Simulation summary

crystal; symmetry; theory; V/N [Å3/atom]
Th2Zn2Te; R-3m; r2SCAN+rVV10; 25.7
ZnNdSbO; P4/nmm, No. 129; HSEsol; 20.2